compound, system, method, remark, result
2H-aluminium nitride, "Al vacancy complexed with a Sc-on-Al substitution (V_Al–Sc_Al), charge 0, spin 3/2, about Cs symmetry, nucleus: Al with 4 N at 1.88 to 1.89 Å, 1.89 Å from the atom with the most spin, mean of 2 alike", PBEsol on HSE06 geometries, the isotropic part lacks core polarization, a_iso(²⁷Al) -6.42 MHz; ²⁷Al dipolar hyperfine coupling b (A∥ = a_iso + 2b) 0.43 MHz
rutile germanium(IV) oxide, "Ga-on-Ge substitution complexed with an Al-on-Ge substitution (Ga_Ge–Al_Ge), in its lowest form at each charge", DD-r²SCAN, the supercell may bias an open shell's anisotropy; not checked against measurements, lowest principal value of the force dipole tensor at defect charge q = 0 (positive when it dilates the crystal) -2.6 eV; middle principal value of the elastic dipole tensor Pij at q = 0 (positive = expands the crystal) 9.4 eV; maximum eigenvalue of the elastic dipole tensor Pij for q = 0 (positive = expansive) 16.8 eV
H-terminated Si(111), "reaction GaCH3(g) + H* → GaH(CH3)* (insertion in a surface bond) at a surface Si atom, 1.15 nm² cell", r²SCAN+rVV10, -, Ga-Si internuclear distance across the new bond in the optimized product structure 2.40 Å; Ga-H internuclear distance across the new bond in the optimized product structure 1.56 Å
"Br-doped ZnO (P63mc, 1.39% of O sites substituted, 5.9×10²⁰ cm⁻³)", "periodic array of neutral dopants, at the undoped r2SCAN lattice, no spin-orbit coupling", r2SCAN meta-GGA, the same calculation in HSE06 missed its lab check, theoretical doping-induced band gap change between the host-like band edges 0.008 eV
(100) surface of δ-ZnCl2, "ligand transfer Cl* + Sn(acac)2 → acac* + SnCl(acac), which hands acac to a top Zn atom (originally bonded to 4 Cl), 1.82 nm² cell", RPBE//r²SCAN+rVV10, not checked against measurements; includes a rearrangement after desorption; the product has a lower form, desorption energy of the product molecule -1.25 eV
reaction Mo(PhMe)2* + O* → Mo(cyclo[C(CH2)CHCHCHCHCH])(PhMe)* + OH* on Mo(110) precovered with 9.1 O per nm², 1.75 nm² cell, r²SCAN+rVV10//rev-vdW-DF2, "the same calculation in rev-vdW-DF2 missed its lab check on clean surfaces' barriers; the barrier may be too high, as the path starts above the reactants' lowest state; it binds differently on the clean surface; the clean surface's cell may differ in width", "ETS(covered) − ETS(clean), both relative to the gas phase 1.48 eV"
clean Ta(110), "band of the bend of CH bonded to two C and Ta (the lower in wavenumber of 2 such; one mode per cell) at the reacting site after the step RuCp2 → Ru(C5H5)* + C5H5*, 1.2 nm² cell", rev-vdW-DF2, such values missed their lab check in r2SCAN+rVV10; the product may have lower forms, band position (harmonic approximation) 592 cm^-1
antipolar orthorhombic (Pbca) Hf0.25Zr0.75O2 with Y on 6.25% of the cation sites and compensating vacancies on 1.56% of the O sites, "stress-free, one quasi-random Zr23Hf7Y2O63 cell", HSE06 on r²SCAN+rVV10 geometries, not checked against measurements, "ΔE_HOMO relative to the polar Pca2_1 phase, aligned at the anions -0.10 eV; CBO with respect to the polar Pca21 phase, aligned at the anions 0.02 eV"